Computed values

| Compound | Space group | Theory | Result |
|---|---|---|---|
| SrGe2Br6 | R3 | optB88-vdW | depth of a free layer's highest filled level below the vacuum's 6.41 eV; step in the vacuum level across a free layer 1.46 eV; net moment of a free layer 0 μB per nm²; exfoliation energy 21.6 meV/Å² |
| 3R-niobium(IV) selenide | - | vdW-DF-cx | depth of a free layer's highest filled level below the vacuum's 5.63 eV; step in the vacuum level across a free layer 0.00 eV; calculated excess of a free layer's band gap over the crystal's 0.00 eV; net moment of a free layer 0 μB per nm²; exfoliation energy 27.7 meV/Å² |